First-principles data

Calculations on V_O near the interfaces of SiO$_{2}$ on polar-terminated Al$_{0.25}$Ga$_{0.75}$N (5.9 Å into the amorphous SiO2 from interface 1, the metal face, (0001), of Al0.25Ga0.75N against SiO2, total charge 0, reaction: among the atoms of Si-Si + a free H atom, a step that forms Si-H) with r2SCAN+rVV10 (remark: one path at one site in one model; a more direct path may be much lower; a doubtful saddle; no saddle lies above both ends; not checked against measurements) yield a TS energy vs. the neutral site alone plus a free H atom of -0.13 eV.